Simulation summary

ordered AlSb$_{0.75}$P$_{0.25}$ (space group P-43m, #215), neutral vacancy on the aluminum sublattice, supercell size: 32 atoms; DFT-LDA (remark: doubtful: the moment doesn't fit the electron count, so bands are partly filled on this k-mesh); net spin moment of the cell 0.614 μB; largest spin moment on one atom 0.113 μB
Rh$_5$NiAl$_4$ (space group P4/mmm, #123), neutral vacancy on the aluminum sublattice (8-fold site), supercell size: 40 atoms; r²SCAN (remark: doubtful); net spin moment of the cell 7.532 μB